First-principles data

compound	space group	functional	r2SCAN magnetic anisotropy constant K [MJ/m³]	magnetic anisotropy energy (MAE) per magnetic atom calculated with the r²SCAN functional [meV]	orbital moment mL of the most magnetic atom calculated with r²SCAN [Bohr magnetons]
trigonal tantalum manganese antimonide (TaMnSb2)	No. 164	r²SCAN with spin-orbit coupling in second variation	-7.37	-4.016	0.065